Simulation summary

compound  symmetry  system  functional  Δn at 2090 nm
AgAlSiTe4  I-4  wavelength: 2090  crystal optics for second-harmonic generation (r2SCAN's bands, shifted to HSE06's gap)  0.004